| Formula | Space group | System | Theory | Result | experiment |
|---|---|---|---|---|---|
| fcc palladium | - | - | SCAN | K0 200 GPa | bulk modulus = 195 GPa |
| Sc₃GaN₄ (scandium gallium nitride) | No. 166 | - | LDA (VWN) | effective mass of electrons 0.33 m_e | - |
| NaVO₂ (sodium vanadium oxide) | No. 12 | +2.4% biaxial strain in (100), no Poisson relaxation | DFT (PBEsol) | average nearest-neighbour interatomic distance 2.116 Å; shortest Na–X distance (X in the first shell) 2.376 Å; distance from Na to its farthest first-shell neighbor 2.385 Å | - |
| beta-yttrium pyrosilicate | No. 12 | uniaxial strain ∥ [010]: +1.5% | DFT (PBE) | min. optical phonon freq. at Γ (imag. as negative) 108.8 1/cm | - |